Compound, Space group, Theory, Result
monoclinic Ba6Se3SCl2, "C2/m, monoclinic", r2SCAN+rVV10, heat of formation -2.37 eV/atom
trigonal Zr2NpBa3O9, "P-3m1, trigonal", r2SCAN shifted to the HSE06 gap, long-wavelength index of refraction 2.02; high-frequency dielectric constant 4.08; RI at 589 nm 2.07; static electronic birefringence 0.004; Δn(589 nm) 0.007; Abbe number (ν_d) 29
Y2MnInC, P4/mmm, DFT (r2SCAN), ε_2^inter(3 eV) 12; ε_2^inter(5 eV) 4.9
orthorhombic Ru5NbTa6, "Immm, orthorhombic", DFT (r2SCAN), bulk modulus K 256 GPa
tetragonal AlInCu2Rh2Hf2, "P-4m2, tetragonal", DFT (r2SCAN), calculated band gap including spin-orbit coupling 0.00 eV
rhombohedral TiLa2CaO6, "R-3, rhombohedral", r2SCAN+SOC, valence-band spin splitting 0.00 meV; spin-splitting parameter α of the valence band 0.00 eV Å; conduction-band spin splitting 0.00 meV; conduction band spin splitting parameter α_c 0.00 eV Å
orthorhombic SrO2, "Immm, orthorhombic", hybrid DFT (HSE06), calculated band-gap energy 4.21 eV
rhombohedral Sn2Ni4MgY, "R-3m, rhombohedral", DFT (r2SCAN), reflectance at a wavelength of 450 nm 38 %; reflectance at a wavelength of 550 nm 50 %; reflectance at a wavelength of 633 nm 55 %; reflectance at a wavelength of 650 nm 56 %